First-principles data

The reaction Zn-O + H2S → Zn-SH + H-O of one molecule with one Zn-O bond in InGaZnO₄ in the amorphous state (at one 2 Å bond picked for a low transition state, with the attacked Zn bonded to 4 O, and the leaving O to 1 Ga, 2 Zn and 1 In at angles of 111°, 120° and 122° to the bond, in the product) was studied in r²SCAN+rVV10 (remark: a learned potential made the glass; other bonds change too; the molecule falls apart with next to no barrier), where its q_Bader(attacked Zn) equals 1.26 e, its Bader charge on the leaving O atom equals -1.32 e, its q_Bader(S of the molecule) equals -0.62 e and its Bader charge on the transferred H atom equals 0.66 e.
The C–W complex (C_O–W_Hf) in baddeleyite-type hafnium oxide (charge -1, spin 1/2, on the O site with 4 Hf at a mean 2.20 Å, about C1 symmetry, nucleus: O with 1 W at 2.14 Å and 3 Hf at 2.15 to 2.29 Å, 2.14 Å from the atom with the most spin) was studied in r²SCAN on HSE06 geometries, where its ¹⁷O quadrupolar coupling constant C_Q equals -1.57 MHz and its atomic spin population (Voronoi partitioning) equals 0.030 electrons.
Within HSE06 ΔSCF on r²SCAN geometries, the Sb–vacancy complex (Sb_Ge–V_Ge) in germanium (Ge) (at the measured lattice, charge -3, atom: Ge with 3 Ge at 2.45 to 2.46 Å and 1 Sb at 2.66 Å, 2.7 Å from the defect) (remark: such values missed their lab check; one k-point can split like atoms by about 0.3 eV) is found to have a binding-energy shift of the Ge 2p photoemission peak from its position in the defect-free material of -0.59 eV.
a single Co adatom on graphene under 1.5% of biaxial tension was studied in r²SCAN+rVV10 (remark: this method missed its lab check on metal adatoms; functionals disagree on its spin), where its ΔE_ads from the free atom (negative = exothermic) equals -0.919 eV.
An O atom (bonded to 2 In, 1 Ga and 1 Zn; 3.34 Å from the defect) at an O vacancy (charge +2; the missing O was bonded to 1 In, 2 Ga and 1 Zn; nearest metals In at 2.0 Å, Ga at 2.0 Å, Zn at 2.2 Å, Ga at 2.4 Å and Ga at 3.4 Å) in amorphous In-Ga-Zn oxide (In:Ga:Zn = 2:3:1) was studied in r2SCAN (remark: such values missed their lab check; a learned potential made the glass; includes a lasting rearrangement of the glass), where its C_Q (e²qQ/h) of ¹⁷O equals 4.78 MHz and its asymmetry parameter of the nuclear quadrupole interaction equals 0.33.
Within PBEsol, Zr-segregated Cu(111)/wz-AlN(0001) coincidence interface, Al-terminated (A = 0.72 nm² per solute, coincidence lattice of 13:9 surface meshes, azimuthal rotation 13.9°, AlN strained by -2.2% and -2.2%) (remark: the same calculation in r2SCAN missed its lab check; an idealized interface, with no sites tried inside the AlN; the conductor would break within itself first) is found to have a Rice-Wang change in work of separation per solute atom, solute on the Cu fracture surface (negative if embrittling) of 0.09 eV.
an adsorbed Ti monomer at a type-B step (triangular microfacet) on Au(111) was studied in transition-state theory on r²SCAN+rVV10 (remark: this method missed its lab check on barriers; a lower site may have been missed; the adatom is metastable, as it's lower once it enters or rearranges the surface), where its rate constant k(25 °C) per path for descent of the step by hopping equals 8500 s⁻¹, its rate constant k(100 °C) per path for descent of the step by hopping equals 430000 s⁻¹, its rate constant k(250 °C) per path for descent of the step by hopping equals 3.7e+07 s⁻¹ and its rate constant k(400 °C) per path for descent of the step by hopping equals 4.4e+08 s⁻¹.
layered hexagonal GaN alloyed with Ca and Zr (16.7% and 16.7% of the cation sublattice, respectively), flat layers imposed (on a wurtzite-phase (0001) template at -2% epitaxial strain, single quasirandom Ga₃₂Ca₈Zr₈N₄₈ supercell) was studied in LDA (remark: not checked against measurements), where its a-axis length equals 3.259 Å and its c-axis length equals 5.324 Å.
Within ωB97M-V//ωB97X-D3(BJ), the gas-phase ion-pair formation e⁻ + VCl3(NHtBu) → VCl2(NHtBu)⁺ + Cl⁻ + e⁻ (remark: not checked against measurements) is found to have a 0 K thermochemical threshold energy of 7.67 eV.
Within PBEsol, interstitial As in 4H-SiC (P63mc) (4H polytype, neutral, 1 unpaired electron) (remark: from a small supercell, whose images affect the defect strongly; rough, as a distortion around the defect is nearly unstable) is found to have a smallest eigenvalue of the on-site force-constant matrix of As of 22.4 eV/Å², an on-site IFC of As (intermediate axis) of 23.8 eV/Å² and an on-site force constant of As along the stiffest direction of 24.5 eV/Å².
Within r²SCAN+rVV10, layered hexagonal (held flat) Al0.75Sc0.25N with Zn on 4.17% of the cation sites and Hf on 4.17% of the cation sites (stress-free, one quasi-random Al32Sc12Hf2Zn2N48 cell) is found to have a unit-cell volume per cation site of 21.73 Å3 and a c/a axial ratio of 1.256.
Within PBEsol on HSE06 geometries, the Ga–Zn complex (Ga_As–Zn_Ga) in gallium arsenide (GaAs) (charge 0, spin 1/2, about Cs symmetry, nucleus: As with 4 Ga at 2.46 to 2.48 Å, 3.77 Å from the atom with the most spin, mean of 2 alike) (remark: probably depends on the cell's size) is found to have a quadrupole coupling constant e²qQ/h of ⁷⁵As of 20.3 MHz and an atomic spin population (Voronoi partitioning) of 0.026 electrons.